First-principles data

Compound & Symmetry & System & Functional & Remark & Surface energy per unit area [J m⁻²] \\
\hline
(001) Cs$_3$C$_{14}$ surface & No. 12 & - & r2SCAN+rVV10 & - & 0.19 \\
(041) AuThH surface & No. 63 & - & r²SCAN & - & 1.16 \\
(100) InTiRh$_2$ surface & No. 139 & - & r²SCAN & - & 1.98 \\
(22$\bar{1}$) MoAl$_7$Ag$_8$F$_{32}$ surface & No. 2 & - & r²SCAN & - & 0.53 \\
(001) tetragonal TiMg$_2$O$_4$ surface & - & - & r²SCAN & - & 1.21 \\
(111) InScCu$_2$Sr$_4$O$_6$Se$_2$ surface & No. 11 & - & r²SCAN & - & 0.82 \\
(102) Sn$_2$ZnHgCu$_2$Li$_2$S$_8$ surface & No. 81 & - & r²SCAN & may be polar & 0.59 \\
(100) ThCu$_2$RaS$_4$ surface & No. 8 & - & r²SCAN & may be polar & 0.36 \\
TaVO5 & P21/c & (100) surface & r2SCAN+U+rVV10 & - & 0.48 \\
(10$\bar{1}$1) MoTa$_2$BaO$_6$ surface & No. 189 & - & r²SCAN & - & 1.64 \\
(0001) Zr$_3$P$_2$SeI surface & No. 160 & - & r2SCAN+D4 & - & 0.15 \\
(10$\bar{1}$1) TaGe$_2$ surface & No. 180 & - & r²SCAN & - & 1.44 \\
(011) Al$_6$Os$_2$Ni$_3$ surface & No. 71 & without spin polarization & r²SCAN & - & 2.02 \\
(331) SnAlPt surface & No. 216 & - & GGA-PBEsol & - & 1.13 \\
(211) AlGa$_2$Zr surface & No. 123 & - & r²SCAN & - & 1.06 \\
(111) NiFeAs surface & No. 6 & - & r²SCAN & - & 0.96 \\
(2$\bar{1}$$\bar{1}$3) ScLaSrSiO$_6$ surface & No. 146 & - & r²SCAN & - & 1.17 \\
(001) ordered Ta$_{0.5}$Nb$_{0.5}$N surface & No. 44 & - & r²SCAN & - & 2.98 \\
(201) MgK$_2$SiO$_4$ surface & No. 29 & - & r²SCAN & may be polar & 1.16 \\
(110) Al$_{12}$Ga$_4$As$_{15}$Te surface & No. 217 & - & r²SCAN & - & 0.67 \\
(10$\bar{1}$3) Ru$_2$SrBa$_3$O$_9$ surface & No. 194 & - & r²SCAN & - & 0.98 \\
Zn2GaO2N & Cmc21 & (130) surface & r²SCAN & - & 1.37 \\
(010) MoNaSeS surface & No. 2 & - & r²SCAN & - & 0.50 \\
(103) Ca$_3$CsO surface & No. 129 & - & r²SCAN & perhaps lowered by a distortion & 0.14 \\
(101) ThLa surface & No. 123 & - & r²SCAN & - & 0.87 \\
(101) CaCsPO$_4$ surface & No. 82 & - & r²SCAN & - & 0.38 \\
(3$\bar{2}$$\bar{1}$2) AlTc$_7$Nb$_6$ surface & No. 148 & - & r²SCAN & - & 2.83 \\
(310) AlCu$_{12}$ surface & No. 204 & - & r²SCAN & - & 1.54 \\
Ca12Bi8Sc11NbS16 & P-3m1 & (01-12) surface & r2SCAN+rVV10 & - & 0.63 \\
(1$\bar{1}$0) V$_5$Se$_8$ surface & No. 2 & - & GGA-PBEsol & - & 0.56 \\
Ca2Ge3O8 & C2/m & (22-1) surface & r²SCAN & - & 0.92 \\
(331) fluorite-type Al$_2$Cu surface & No. 225 & - & r²SCAN & - & 1.48 \\